Simulation summary

HSE06@PBE gives Bi6Te5Se (space group P3m1, #156) (remark: doubtful: the k-points may have missed a band edge, or a crossing of bands) a computed band gap of 0.15 eV.
MACE-MPA-0 (machine-learned potential) predicts that Zn5S2SeTe2 (space group R3m, #160) has a bulk modulus of 49 GPa.
PET-OMat-S (machine-learned potential) predicts that NbTaO5 (space group C2/m, #12) (under uniaxial strain of +2% in the [010] direction) has an energy relative to the unstrained cell of 10.79 meV/atom and a uniaxial stress, positive in tension of 11.82 GPa.
PBE predicts that titanium (space group P6/mmm, #191) has an elastic Debye temperature of 477.9 K. When Ti (α, A3, P63/mmc) is measured, the Debye temperature is 415 K.
HSE06@PBE predicts that AlBaSiH (space group P3m1, #156) ((0001) biaxial strain, ε = +1%) has a computed band gap of 1.07 eV.
r2SCAN predicts that Ta2BaLi2O7 (space group I4/mmm, #139) (under uniaxial strain of +0.75% in the [110] direction) has a mean transverse strain of -0.293 %.
PBEsol gives PZT 50/50 (space group P4mm, #99) ((001) biaxial strain, ε = -1.2%) a lowest optical phonon at the zone centre (negative if imaginary) of 39.63 cm⁻¹.
AM05 predicts that α-cobalt (space group P63/mmc, #194) has a net magnetic moment of 1.57 μB per atom. In experiments on it, the saturation moment per atom is 1.7 μB (0 K).